{"formula": "the reaction SiH3CH3* → SiH2CH3* + H* on Ni/Si-terminated NiSi(111) precovered with 5.2 CH3 per nm²", "case": "1.16 nm² cell", "xc": "harmonic transition-state theory on optB88-vdW//rev-vdW-DF2", "remark": "the same calculation in rev-vdW-DF2 missed its lab check on clean surfaces' barriers; DFT didn't follow the whole path", "log₁₀ of the forward rate constant kf (s⁻¹) at 200 °C": 2.9, "log₁₀ of the forward rate constant kf (s⁻¹) at 300 °C": 4.1, "log₁₀ of the forward rate constant kf (s⁻¹) at 400 °C": 5.0, "log10 of the reverse rate constant in s⁻¹ at 300 °C, per site at unit coverages": 7.6}
{"formula": "reaction H2* → 2 H* on Si-terminated PtSi(011) (axes b < a < c) precovered with 5.1 CH3 per nm²", "case": "1.58 nm² cell", "xc": "harmonic transition-state theory on optB88-vdW//rev-vdW-DF2", "remark": "the same calculation in rev-vdW-DF2 missed its lab check on clean surfaces' barriers", "log₁₀ of the forward rate constant kf (s⁻¹) at 200 °C": 1.1, "log₁₀ of the forward rate constant kf (s⁻¹) at 300 °C": 2.6, "log₁₀ of the forward rate constant kf (s⁻¹) at 400 °C": 3.6, "log10 of the reverse rate constant in s⁻¹ at 300 °C, per site at unit coverages": 7.8, "decadic logarithm of the reactive sticking coefficient at 300 °C in the absence of blocking by the layer": -9.0}
{"formula": "the reaction Ru(EtCp)2* → Ru(cyclo[C(CH2CH3)CCHCHCH])(EtCp)* + H* on Ru(10-15)", "xc": "harmonic transition-state theory on optB88-vdW//rev-vdW-DF2", "remark": "the same calculation in rev-vdW-DF2 missed its lab check on barriers; an adsorbate's ring lies on the surface, and has nearly left its metal; the barrier may be too low, as DFT didn't follow the whole path", "log₁₀ of the forward rate constant kf (s⁻¹) at 200 °C": 8.1, "log₁₀ of the forward rate constant kf (s⁻¹) at 300 °C": 8.9, "log₁₀ of the forward rate constant kf (s⁻¹) at 400 °C": 9.4, "log10 of the reverse rate constant in s⁻¹ at 300 °C, per site at unit coverages": -11.5}
{"formula": "the reaction N2H4* → 2 NH2* on Rh(111) precovered with 1.9 (MeCp) per nm²", "case": "1.57 nm² cell", "xc": "harmonic transition-state theory on RPBE//rev-vdW-DF2", "log₁₀ of the forward rate constant kf (s⁻¹) at 200 °C": 7.1, "log₁₀ of the forward rate constant kf (s⁻¹) at 300 °C": 8.0, "log₁₀ of the forward rate constant kf (s⁻¹) at 400 °C": 8.6, "log10 of the reverse rate constant in s⁻¹ at 300 °C, per site at unit coverages": -3.2}
{"formula": "Ni(CH2CHCH2)2* → Ni(CH2CHCH2)(CH2CHCH)* + H* on δ-Ni2Si(100) (b < a < c), Ni-terminated, 5.7 Cl nm⁻² precoverage", "case": "1.05 nm² cell", "xc": "harmonic transition-state theory on r2SCAN+rVV10//rev-vdW-DF2", "remark": "the same calculation in rev-vdW-DF2 missed its lab check on clean surfaces' barriers; may be too fast, as any rise to the separated fragments isn't counted", "log₁₀ of the forward rate constant kf (s⁻¹) at 200 °C": 3.1, "log₁₀ of the forward rate constant kf (s⁻¹) at 300 °C": 4.9, "log₁₀ of the forward rate constant kf (s⁻¹) at 400 °C": 6.1, "decadic logarithm of the reactive sticking coefficient at 300 °C in the absence of blocking by the layer": 0.0}
{"formula": "reaction CoCp(CO)2* → Co(CO)2* + (Cp)* on Si-terminated CoSi2(111) precovered with 2.7 N(CH3)2 per nm²", "case": "1.49 nm² cell", "xc": "harmonic transition-state theory on r2SCAN+rVV10//rev-vdW-DF2", "remark": "the same calculation in rev-vdW-DF2 missed its lab check on clean surfaces' barriers; a lower path may have been missed; the saddle is mainly another motion than the bond's breaking; may be too fast, as any rise to the separated fragments isn't counted; DFT didn't follow the whole path", "log₁₀ of the forward rate constant kf (s⁻¹) at 200 °C": 3.4, "log₁₀ of the forward rate constant kf (s⁻¹) at 300 °C": 5.3, "log₁₀ of the forward rate constant kf (s⁻¹) at 400 °C": 6.6, "decadic logarithm of the reactive sticking coefficient at 300 °C in the absence of blocking by the layer": -0.7}
{"formula": "the reaction CH2CCN* → CH2CC* + N* on Al/Cu-terminated θ-CuAl2(101)", "xc": "harmonic transition-state theory on optB88-vdW//rev-vdW-DF2", "remark": "the same calculation in rev-vdW-DF2 missed its lab check on barriers", "log₁₀ of the forward rate constant kf (s⁻¹) at 200 °C": 5.8, "log₁₀ of the forward rate constant kf (s⁻¹) at 300 °C": 7.0, "log₁₀ of the forward rate constant kf (s⁻¹) at 400 °C": 7.8}
{"formula": "Ir(CH3C(O)CHC(CH2)O)(CO)2(ads) → Ir(CO)2(ads) + CH3C(O)CHC(CH2)O(ads) on Ir(100)", "xc": "harmonic transition-state theory on rev-vdW-DF2", "remark": "this method missed its lab check on barriers; no saddle was found on the path", "log₁₀ of the forward rate constant kf (s⁻¹) at 200 °C": 8.3, "log₁₀ of the forward rate constant kf (s⁻¹) at 300 °C": 9.3, "log₁₀ of the forward rate constant kf (s⁻¹) at 400 °C": 10.0, "log10 of the reverse rate constant in s⁻¹ at 300 °C, per site at unit coverages": 7.2}
{"formula": "Hf(NH3)Br2* → HfBr2* + NH3* on Hf/N-terminated HfN(100)", "xc": "harmonic transition-state theory on rev-vdW-DF2", "remark": "this method missed its lab check on barriers", "log₁₀ of the forward rate constant kf (s⁻¹) at 200 °C": 5.3, "log₁₀ of the forward rate constant kf (s⁻¹) at 300 °C": 6.6, "log₁₀ of the forward rate constant kf (s⁻¹) at 400 °C": 7.5, "log10 of the reverse rate constant in s⁻¹ at 300 °C, per site at unit coverages": 5.8}
{"formula": "reaction SiH2I2* → SiH2I* + I* on Si-terminated C54-TiSi2(111) precovered with 3.9 (Cp) per nm²", "case": "1.82 nm² cell", "xc": "harmonic transition-state theory on optB88-vdW//rev-vdW-DF2", "remark": "the same calculation in rev-vdW-DF2 missed its lab check on clean surfaces' barriers; an adsorbed state may be short-lived; it may split as it lands; the layer has a lower arrangement that the search missed; the barrier may be far too high, as the top wasn't joined to the reactant; no saddle, as the path falls straight to the products", "log₁₀ of the forward rate constant kf (s⁻¹) at 200 °C": 0.3, "log₁₀ of the forward rate constant kf (s⁻¹) at 300 °C": 2.3, "log₁₀ of the forward rate constant kf (s⁻¹) at 400 °C": 3.6}
{"formula": "reaction ScCp3* → Sc(cyclo[CCHCHCHCH])Cp2* + H* on Sc/Si-terminated ScSi(010) (axes c < a < b)", "xc": "harmonic transition-state theory on RPBE//rev-vdW-DF2", "remark": "an adsorbate's ring lies on the surface, and has nearly left its metal", "log₁₀ of the forward rate constant kf (s⁻¹) at 200 °C": 8.5, "log₁₀ of the forward rate constant kf (s⁻¹) at 300 °C": 9.3, "log₁₀ of the forward rate constant kf (s⁻¹) at 400 °C": 9.9, "log10 of the reverse rate constant in s⁻¹ at 300 °C, per site at unit coverages": 5.2}
{"formula": "reaction Ti(CH3)2(Cp)* → Ti(CH3)(Cp)* + CH3* on Si/Ti-terminated Ti5Si3(0001)", "xc": "harmonic transition-state theory on RPBE//rev-vdW-DF2", "remark": "the program warned about an electronic state; the barrier may be far too high, as the path may not begin at the reactant's lowest pose", "log₁₀ of the forward rate constant kf (s⁻¹) at 200 °C": 7.0, "log₁₀ of the forward rate constant kf (s⁻¹) at 300 °C": 7.9, "log₁₀ of the forward rate constant kf (s⁻¹) at 400 °C": 8.6, "log10 of the reverse rate constant in s⁻¹ at 300 °C, per site at unit coverages": 2.2}
{"formula": "bond scission step Al(CH3)2Cl* → Al(CH3)2* + Cl* on the Al/Rh-terminated (110) facet of RhAl at an initial coverage of 11.9 F* per nm²", "case": "1.01 nm² cell", "xc": "harmonic transition-state theory on rev-vdW-DF2", "remark": "this method missed its lab check on clean surfaces' barriers; the surface itself rearranges; the layer rearranges into a higher form than its reference, and a lower one may exist; an adsorbed state may be short-lived; it may split as it lands; the layer has a lower arrangement that the search missed; may include a further rebuilding of the surface; may be too fast, as any rise to the separated fragments isn't counted", "log₁₀ of the forward rate constant kf (s⁻¹) at 200 °C": 12.4, "log₁₀ of the forward rate constant kf (s⁻¹) at 300 °C": 12.7, "log₁₀ of the forward rate constant kf (s⁻¹) at 400 °C": 12.9}
{"formula": "SiH2I2* → SiHI2* + H* on Ru/Si-terminated CsCl-type RuSi(110) with 5.1 I/nm² preadsorbed", "case": "0.97 nm² cell", "xc": "harmonic transition-state theory on r2SCAN+rVV10//rev-vdW-DF2", "remark": "the same calculation in rev-vdW-DF2 missed its lab check on clean surfaces' barriers", "log₁₀ of the forward rate constant kf (s⁻¹) at 200 °C": 7.1, "log₁₀ of the forward rate constant kf (s⁻¹) at 300 °C": 8.1, "log₁₀ of the forward rate constant kf (s⁻¹) at 400 °C": 8.8, "decadic logarithm of the reactive sticking coefficient at 300 °C in the absence of blocking by the layer": -4.6}
{"formula": "reaction Pt(CH3)(Cp)* → Pt(CH3)* + (Cp)* on Pt(111)", "xc": "harmonic transition-state theory on optB88-vdW//rev-vdW-DF2", "remark": "the same calculation in rev-vdW-DF2 missed its lab check on barriers; an adsorbate's ring lies on the surface, and has nearly left its metal; the saddle has no imaginary mode on a rigid slab", "log₁₀ of the forward rate constant kf (s⁻¹) at 200 °C": 10.2, "log₁₀ of the forward rate constant kf (s⁻¹) at 300 °C": 10.8, "log₁₀ of the forward rate constant kf (s⁻¹) at 400 °C": 11.2}
{"formula": "conversion of cyclo[CH(SiH3)CHCHCHCH]* to cyclo[CH(SiH2)CHCHCHCH]* plus H* on the (210)-oriented, Si-terminated HfSi slab (axes b < c < a)", "xc": "harmonic transition-state theory on optB88-vdW//rev-vdW-DF2", "remark": "the same calculation in rev-vdW-DF2 missed its lab check on barriers; the saddle has no imaginary mode on a rigid slab", "log₁₀ of the forward rate constant kf (s⁻¹) at 200 °C": 9.3, "log₁₀ of the forward rate constant kf (s⁻¹) at 300 °C": 9.8, "log₁₀ of the forward rate constant kf (s⁻¹) at 400 °C": 10.2, "log10 of the reverse rate constant in s⁻¹ at 300 °C, per site at unit coverages": 11.6, "log10 of the reactive sticking coefficient at 300 °C": 0.0}
{"formula": "surface step CpAlH2(a) → CpAlH(a) + H(a) on a RuAl(110) slab terminated by both Al and Ru", "xc": "harmonic transition-state theory on r2SCAN+rVV10//rev-vdW-DF2", "remark": "the same calculation in rev-vdW-DF2 missed its lab check on barriers; an adsorbate's ring lies on the surface, and has nearly left its metal; the slab's lower magnetic state isn't used", "log₁₀ of the forward rate constant kf (s⁻¹) at 200 °C": 12.0, "log₁₀ of the forward rate constant kf (s⁻¹) at 300 °C": 12.2, "log₁₀ of the forward rate constant kf (s⁻¹) at 400 °C": 12.3}
{"formula": "O atom transfer from adsorbed CH3C(O)CHC(CH2)O to the Al-terminated NiAl(100) surface, leaving CH3CCHC(CH2)O*", "xc": "harmonic transition-state theory on rev-vdW-DF2", "remark": "this method missed its lab check on barriers", "log₁₀ of the forward rate constant kf (s⁻¹) at 200 °C": 8.2, "log₁₀ of the forward rate constant kf (s⁻¹) at 300 °C": 9.1, "log₁₀ of the forward rate constant kf (s⁻¹) at 400 °C": 9.7, "log10 of the reverse rate constant in s⁻¹ at 300 °C, per site at unit coverages": 5.3}
{"formula": "reaction SiCl4* → SiCl3* + Cl* on Si-terminated tetragonal MoSi2(112) precovered with 3.6 (Cp) per nm²", "case": "1.65 nm² cell", "xc": "harmonic transition-state theory on optB88-vdW//rev-vdW-DF2", "remark": "the same calculation in rev-vdW-DF2 missed its lab check on clean surfaces' barriers; the barrier may be too high, as the path starts above the reactants' lowest state; the layer rearranges into a higher form than its reference, and a lower one may exist; the search may have missed a lower arrangement of the layer; the saddle is mainly another motion than the bond's breaking; may be too fast, as any rise to the separated fragments isn't counted", "log₁₀ of the forward rate constant kf (s⁻¹) at 200 °C": -18.0, "log₁₀ of the forward rate constant kf (s⁻¹) at 300 °C": -12.8, "log₁₀ of the forward rate constant kf (s⁻¹) at 400 °C": -9.1, "decadic logarithm of the reactive sticking coefficient at 300 °C in the absence of blocking by the layer": -24.3}
{"formula": "the reaction TaF5* → TaF4* + F* on Si-terminated TaSi2(10-12) precovered with 3.9 N(CH3)2 per nm²", "case": "1.53 nm² cell", "xc": "harmonic transition-state theory on rev-vdW-DF2", "remark": "this method missed its lab check on clean surfaces' barriers; the layer rearranges into a higher form than its reference, and a lower one may exist; may be too fast, as any rise to the separated fragments isn't counted", "log₁₀ of the forward rate constant kf (s⁻¹) at 200 °C": -1.4, "log₁₀ of the forward rate constant kf (s⁻¹) at 300 °C": 0.6, "log₁₀ of the forward rate constant kf (s⁻¹) at 400 °C": 2.1, "decadic logarithm of the reactive sticking coefficient at 300 °C in the absence of blocking by the layer": -12.9}
{"formula": "the reaction Zr(C2H4)F3* → ZrF3* + C2H4* on Al-terminated D023-ZrAl3(110)", "xc": "harmonic transition-state theory on optB88-vdW//rev-vdW-DF2", "remark": "the same calculation in rev-vdW-DF2 missed its lab check on barriers; the saddle has no imaginary mode on a rigid slab", "log₁₀ of the forward rate constant kf (s⁻¹) at 200 °C": 1.0, "log₁₀ of the forward rate constant kf (s⁻¹) at 300 °C": 3.2, "log₁₀ of the forward rate constant kf (s⁻¹) at 400 °C": 4.7, "log10 of the reverse rate constant in s⁻¹ at 300 °C, per site at unit coverages": 7.3}
{"formula": "the reaction SiH3Cl* → SiH3* + Cl* on Co/Si-terminated CoSi(100) precovered with 0.6 iPr-dad per nm²", "case": "1.56 nm² cell, iPr-dad: 1,4-diisopropyl-1,4-diazabutadiene", "xc": "harmonic transition-state theory on r2SCAN+rVV10//rev-vdW-DF2", "remark": "the same calculation in rev-vdW-DF2 missed its lab check on clean surfaces' barriers; it may split as it lands; the slab's lower magnetic state isn't used", "log₁₀ of the forward rate constant kf (s⁻¹) at 200 °C": 9.2, "log₁₀ of the forward rate constant kf (s⁻¹) at 300 °C": 9.9, "log₁₀ of the forward rate constant kf (s⁻¹) at 400 °C": 10.3}
{"formula": "the reaction Al(hfac)(CH3)2* → Al(CH3)2* + hfac* on Cu(111)", "case": "hfac: hexafluoroacetylacetonate", "xc": "harmonic transition-state theory on RPBE//rev-vdW-DF2", "remark": "only an estimate, as no saddle converged; the reactant is unbound in this method, so this means little", "log₁₀ of the forward rate constant kf (s⁻¹) at 200 °C": -18.9, "log₁₀ of the forward rate constant kf (s⁻¹) at 300 °C": -13.5, "log₁₀ of the forward rate constant kf (s⁻¹) at 400 °C": -9.6}
{"formula": "elementary step SiH3CH3(ads) → CH3(ads) + SiH3(ads) on MnP-structured RhSi(011) (cell axes b < a < c) terminated by Si, at Si precoverage of 12.6 nm⁻²", "case": "1.58 nm² cell", "xc": "harmonic transition-state theory on RPBE//rev-vdW-DF2", "remark": "the search may have missed a lower arrangement of the layer; the reactant is unbound in this method, so this means little", "log₁₀ of the forward rate constant kf (s⁻¹) at 200 °C": -7.3, "log₁₀ of the forward rate constant kf (s⁻¹) at 300 °C": -4.0, "log₁₀ of the forward rate constant kf (s⁻¹) at 400 °C": -1.7}
{"formula": "Ti(CH3)Cl2* → TiCl2* + CH3* on N/Ti-terminated TiN(100)", "xc": "harmonic transition-state theory on optB88-vdW//rev-vdW-DF2", "remark": "the same calculation in rev-vdW-DF2 missed its lab check on barriers", "log₁₀ of the forward rate constant kf (s⁻¹) at 200 °C": 0.1, "log₁₀ of the forward rate constant kf (s⁻¹) at 300 °C": 2.2, "log₁₀ of the forward rate constant kf (s⁻¹) at 400 °C": 3.8, "log10 of the reverse rate constant in s⁻¹ at 300 °C, per site at unit coverages": 6.8}
{"formula": "the reaction SiHCH3* → SiCH3* + H* on Si-terminated Mo5Si3(110)", "xc": "harmonic transition-state theory on r2SCAN+rVV10//rev-vdW-DF2", "remark": "the same calculation in rev-vdW-DF2 missed its lab check on barriers", "log₁₀ of the forward rate constant kf (s⁻¹) at 200 °C": 10.5, "log₁₀ of the forward rate constant kf (s⁻¹) at 300 °C": 10.9, "log₁₀ of the forward rate constant kf (s⁻¹) at 400 °C": 11.2, "log10 of the reverse rate constant in s⁻¹ at 300 °C, per site at unit coverages": 7.6}
{"formula": "decomposition of adsorbed BH2N(C(CH3)(NCH(CH3)2))(CH(CH3)2) to adsorbed N,N'-diisopropylacetamidinate and adsorbed BH2 on Co(0001)", "case": "iPr-amd: N,N'-diisopropylacetamidinate", "xc": "harmonic transition-state theory on rev-vdW-DF2", "remark": "this method missed its lab check on barriers; a lower, chelated state may have been missed", "log₁₀ of the forward rate constant kf (s⁻¹) at 200 °C": 3.2, "log₁₀ of the forward rate constant kf (s⁻¹) at 300 °C": 5.0, "log₁₀ of the forward rate constant kf (s⁻¹) at 400 °C": 6.3}
{"formula": "loss of one H atom from adsorbed CH3CH2I to the Mo(110) surface, leaving CH3CHI* and H*, at an oxygen precoverage of 10.7 atoms per nm²", "case": "1.12 nm² cell", "xc": "harmonic transition-state theory on optB88-vdW//rev-vdW-DF2", "remark": "the same calculation in rev-vdW-DF2 missed its lab check on clean surfaces' barriers; the layer has a lower arrangement that the search missed; the layer rearranges into a higher form than its reference, and a lower one may exist; further bonds break past the saddle", "log₁₀ of the forward rate constant kf (s⁻¹) at 200 °C": 0.0, "log₁₀ of the forward rate constant kf (s⁻¹) at 300 °C": 2.1, "log₁₀ of the forward rate constant kf (s⁻¹) at 400 °C": 3.7}
{"formula": "decomposition of HBr* to Br* and H* on the (110) surface of Al3Ta, Al-terminated and precovered with 7.2 Br per nm²", "case": "1.4 nm² cell", "xc": "harmonic transition-state theory on RPBE//rev-vdW-DF2", "remark": "the surface itself rearranges; the layer has a lower arrangement that the search missed; may include a further rebuilding of the surface; the saddle is mainly another motion than the bond's breaking", "log₁₀ of the forward rate constant kf (s⁻¹) at 200 °C": 2.3, "log₁₀ of the forward rate constant kf (s⁻¹) at 300 °C": 4.0, "log₁₀ of the forward rate constant kf (s⁻¹) at 400 °C": 5.1}
{"formula": "the reaction AlH3* + CuI* → AlH3I* + Cu* on Al/Cu-terminated η2-CuAl(001) (axes b < c < a)", "xc": "harmonic transition-state theory on RPBE//rev-vdW-DF2", "log10 of the forward reaction rate per site in s⁻¹ at unit coverages and 200 °C": 2.6, "log10 of the forward reaction rate per site in s⁻¹ at unit coverages and 300 °C": 4.2, "log10 of the forward reaction rate per site in s⁻¹ at unit coverages and 400 °C": 5.3, "log10 of the reverse rate constant in s⁻¹ at 300 °C, per site at unit coverages": 6.9}
{"formula": "reaction Ni(tmeda)(CH3)Cl* + H* → Ni(tmeda)Cl* + CH4* on Al-terminated Ni2Al3(10-11)", "case": "tmeda: tetramethylethylenediamine", "xc": "harmonic transition-state theory on r2SCAN+rVV10//rev-vdW-DF2", "remark": "the same calculation in rev-vdW-DF2 missed its lab check on barriers; a bond is so stretched that an adsorbate may be little more than its pieces; the barrier may be far too high, as the path may not begin at the reactant's lowest pose; only an estimate, as no saddle converged; further bonds break past the saddle", "log10 of the forward reaction rate per site in s⁻¹ at unit coverages and 200 °C": -14.8, "log10 of the forward reaction rate per site in s⁻¹ at unit coverages and 300 °C": -9.7, "log10 of the forward reaction rate per site in s⁻¹ at unit coverages and 400 °C": -6.2}
{"formula": "the reaction SiH* → H* + Si* on Si-terminated Mo3Si(110) precovered with 14.8 Si per nm²", "case": "1.35 nm² cell", "xc": "harmonic transition-state theory on RPBE//rev-vdW-DF2", "remark": "an adsorbed state may be short-lived; the layer has a lower arrangement that the search missed", "log₁₀ of the forward rate constant kf (s⁻¹) at 200 °C": 6.4, "log₁₀ of the forward rate constant kf (s⁻¹) at 300 °C": 7.6, "log₁₀ of the forward rate constant kf (s⁻¹) at 400 °C": 8.5}